Compound, Symmetry, Method, Remark, Result
LuScInF7, Amm2, r2SCAN meta-GGA, -, mh* (harmonic average over directions) 3.362 m₀; highest zone-center phonon frequency of the computed cell 530.7 cm⁻¹
In2Ga2AlP5, Imm2, r2SCAN+D4, -, mh* (harmonic average over directions) 0.252 m₀
CdScCsI6, "P312, no. 149", GAM, doubtful, mh* (harmonic average over directions) 1.459 m₀
Cd2Zn2S3Se, R3m, r2SCAN meta-GGA, -, mh* (harmonic average over directions) 0.370 m₀
Ga5InAs6, "P3m1, no. 156", r2SCAN meta-GGA, -, mh* (harmonic average over directions) 0.144 m₀
RbNaTa2O6, Fm-3m, r2SCAN meta-GGA, doubtful, mh* (harmonic average over directions) 1.514 m₀
IrCdRbCl6, "P312, no. 149", r2SCAN meta-GGA, doubtful, mh* (harmonic average over directions) 2.986 m₀
MnCs2F2Cl4, "I4/mmm, no. 139", r2SCAN+rVV10, doubtful, mh* (harmonic average over directions) 1.341 m₀